According to RPBE ΔSCF on r²SCAN+rVV10 geometries, a surface Mo atom (bonded to 10 Mo, and to N of the adsorbate; 0.1 Å above the adsorbate-free surface's top heavy atom; one of 5 alike) beside the adsorbed product of the step Ti(NMe2)3* → Ti(NMe2)2* + NMe2* (earlier: Ti(NMe2)4 dissociates at its bond to NMe2) on uncovered (110) face of molybdenum (coverage 0.89 per nm²) (remark: its lab check passed, but had no case like this; the product may have lower forms) has a Mo 3d5/2 core-level binding energy (CLBE, Fermi-level reference, aligned to one measured peak) of 227.76 eV and a binding energy offset of the molybdenum 3d5/2 photoemission peak from the substrate's own peak of -0.13 eV.